Calculated properties

Crystal & Case & Method & Remark & Result \\
\hline
silicon (Si) & Bi–vacancy pair (E center), charge +1, spin 1, about Cs symmetry, nucleus: Si with 3 Si at 2.34 to 2.37 Å and 1 Bi at 2.77 Å, 4.52 Å from the atom with the most spin & hybrid DFT (HSE06) & the ground state is unsure; rough, as it's sensitive to the k-mesh; the isotropic part lacks core polarization & smallest-magnitude principal value of the ²⁹Si hyperfine tensor -1.57 MHz; ²⁹Si hyperfine parameter A$_{2}$ (principal values ordered by magnitude) -2.41 MHz; silicon-29 hyperfine interaction along the principal axis of strongest coupling -6.88 MHz \\
gaseous AsF2 & name: arsenic difluoride & binary-encounter-Bethe (BEB) theory on G0W0 levels//ωB97X-D3(BJ) & not checked against measurements & total ionization cross section at an incident electron energy of 70 eV 5.49 Å²; total ionization cross section at an incident electron energy of 100 eV 5.63 Å²; total ionization cross section at an incident electron energy of 200 eV 4.87 Å²; total ionization cross section at an incident electron energy of 500 eV 3.08 Å²; total ionization cross section at an incident electron energy of 1000 eV 1.93 Å² \\